Simulation summary

crystal & case & theory & remark & result \\
\hline
a 3-atom Pd cluster on bare WC(0001), ending in W & lowest form found, unreacted with the surface & RPBE & the same calculation in r2SCAN+rVV10 missed its lab check & binding energy per atom against isolated adatoms (positive if bound) 0.01 eV; energy to detach one atom as an isolated adatom 0.04 eV; binding energy per atom against free atoms (positive if bound) 3.80 eV \\
2-atom Ru cluster on β-Si3N4(0001) with 6.0 Si-H and 6.0 NH per nm² & lowest form found, including any reaction with the surface & HSE06+D3(BJ)//r2SCAN+rVV10 & the same calculation in r2SCAN+rVV10 missed its lab check; it reacts with the surface, and a lower structure may well be missing & binding energy per atom against isolated adatoms (positive if bound) 0.82 eV; binding energy per atom against free atoms (positive if bound) 3.26 eV \\
a 3-atom Ti cluster on monolayer MoS2 & lowest form found, unreacted with the surface & rev-vdW-DF2 & the same calculation in r2SCAN+rVV10 missed its lab check; rests on an intact structure that is metastable against reacting with the surface & binding energy per atom against isolated adatoms (positive if bound) 1.38 eV; energy to detach one atom as an isolated adatom 2.85 eV; energy per atom relative to the bulk metal 1.29 eV; binding energy per atom against free atoms (positive if bound) 4.09 eV \\
cluster of 5 Cu atoms on TiN(111) where the next N layer is replaced in full by NH & lowest form found, unreacted with the surface & RPBE & the same calculation in r2SCAN+rVV10 missed its lab check; an idealized termination & binding energy per atom against isolated adatoms (positive if bound) 0.70 eV; energy to detach one atom as an isolated adatom 1.67 eV; energy per atom relative to the bulk metal 1.32 eV; binding energy per atom against free atoms (positive if bound) 1.72 eV; energy to split into adsorbed clusters of 3 and 2 atoms 1.10 eV \\
a 3-atom Ag cluster on Al(111) & lowest form found, unreacted with the surface & RPBE & the same calculation in r2SCAN+rVV10 missed its lab check & binding energy per atom against isolated adatoms (positive if bound) 0.15 eV; energy to detach one atom as an isolated adatom 0.26 eV; energy per atom relative to the bulk metal 0.11 eV; binding energy per atom against free atoms (positive if bound) 1.91 eV \\
cluster of 2 Co atoms on adsorbate-free Si(100) in the p(2×2) buckled-dimer reconstruction & lowest form found, unreacted with the surface & HSE06+D3(BJ)//r2SCAN+rVV10 & the same calculation in r2SCAN+rVV10 missed its lab check; an atom lies within the surface; the program warned about an electronic state & binding energy per atom against isolated adatoms (positive if bound) 0.71 eV; energy to detach one atom as an isolated adatom 1.43 eV; binding energy per atom against free atoms (positive if bound) 2.78 eV \\
Ni_5/m-HfO$_2$($\bar{1}$11) (clean surface) & lowest form found, unreacted with the surface & r2SCAN+rVV10 & this method missed its lab check; rests on an intact structure that is metastable against reacting with the surface; the program warned about an electronic state & binding energy per atom against isolated adatoms (positive if bound) 1.14 eV; energy to detach one atom as an isolated adatom 1.66 eV \\
a 5-atom Ag cluster on bare TaC(100) & lowest form found, unreacted with the surface & RPBE & the same calculation in r2SCAN+rVV10 missed its lab check & binding energy per atom against isolated adatoms (positive if bound) 0.40 eV; energy to detach one atom as an isolated adatom 0.51 eV; energy per atom relative to the bulk metal 0.45 eV; binding energy per atom against free atoms (positive if bound) 1.56 eV; energy to split into adsorbed clusters of 3 and 2 atoms 1.10 eV \\
Mo_6 on α-Al$_2$O$_3$(0001) with 15.3 μ-OH per nm² (hydroxylated surface) & lowest form found, unreacted with the surface & rev-vdW-DF2 & the same calculation in r2SCAN+rVV10 missed its lab check; rests on an intact structure that is metastable against reacting with the surface & binding energy per atom against isolated adatoms (positive if bound) 3.46 eV; energy to detach one atom as an isolated adatom 4.51 eV; energy per atom relative to the bulk metal 2.78 eV; binding energy per atom against free atoms (positive if bound) 3.98 eV; energy to split into adsorbed clusters of 4 and 2 atoms 4.57 eV; energy to split into adsorbed clusters of 3 and 3 atoms 5.60 eV \\
Pt_5/ZnO(10$\bar{1}$0) (wurtzite, bare surface) & lowest form found, unreacted with the surface & rev-vdW-DF2 & the same calculation in r2SCAN+rVV10 missed its lab check & binding energy per atom against isolated adatoms (positive if bound) 1.34 eV; energy per atom relative to the bulk metal 1.55 eV \\
a 5-atom Au cluster on Ru(0001), with a quarter layer of O in hcp hollows (2×2) & lowest form found, unreacted with the surface & PBEsol & the same calculation in r2SCAN+rVV10 missed its lab check; a larger cell may hold a lower, longer shape & binding energy per atom against isolated adatoms (positive if bound) 0.21 eV; energy to detach one atom as an isolated adatom 0.32 eV; energy per atom relative to the bulk metal 0.39 eV; binding energy per atom against free atoms (positive if bound) 3.35 eV; energy to split into adsorbed clusters of 3 and 2 atoms 0.44 eV \\
a 2-atom Cu cluster on monolayer WSe2 & lowest form found, unreacted with the surface & r2SCAN+rVV10 & this method missed its lab check & binding energy per atom against isolated adatoms (positive if bound) 0.53 eV; energy to detach one atom as an isolated adatom 1.06 eV; energy per atom relative to the bulk metal 2.29 eV; binding energy per atom against free atoms (positive if bound) 1.85 eV \\
clean MgO(100) surface with an adsorbed Co_6 cluster & lowest form found, unreacted with the surface & r2SCAN+rVV10 & this method missed its lab check & binding energy per atom against isolated adatoms (positive if bound) 1.32 eV; energy to detach one atom as an isolated adatom 1.77 eV; binding energy per atom against free atoms (positive if bound) 2.92 eV; energy to split into adsorbed clusters of 4 and 2 atoms 2.87 eV; energy to split into adsorbed clusters of 3 and 3 atoms 3.36 eV \\
palladium cluster containing 3 atoms, supported on copper(111) & lowest form found, unreacted with the surface & RPBE & the same calculation in r2SCAN+rVV10 missed its lab check & binding energy per atom against isolated adatoms (positive if bound) 0.22 eV; energy to detach one atom as an isolated adatom 0.39 eV; binding energy per atom against free atoms (positive if bound) 2.73 eV \\
a 4-atom Mo cluster on bare Si0.5Ge0.5(100), with buckled dimers (p(2×2)) & lowest form found, unreacted with the surface & rev-vdW-DF2 & the same calculation in r2SCAN+rVV10 missed its lab check; may include a change of the surface itself; an atom lies within the surface; a much lower form may have been missed; rests on an intact structure that is metastable against reacting with the surface; the flat form isn't level & binding energy per atom against isolated adatoms (positive if bound) 0.83 eV; energy to detach one atom as an isolated adatom 1.00 eV; energy per atom relative to the bulk metal 1.45 eV; binding energy per atom against free atoms (positive if bound) 5.31 eV; energy to split into adsorbed clusters of 2 and 2 atoms 1.23 eV \\
copper cluster containing 4 atoms, supported on molybdenum(110) & lowest form found, unreacted with the surface & r2SCAN+rVV10 & this method missed its lab check & binding energy per atom against isolated adatoms (positive if bound) 0.27 eV; energy to detach one atom as an isolated adatom 0.46 eV; energy per atom relative to the bulk metal 0.11 eV; binding energy per atom against free atoms (positive if bound) 4.02 eV; energy to split into adsorbed clusters of 2 and 2 atoms 0.53 eV \\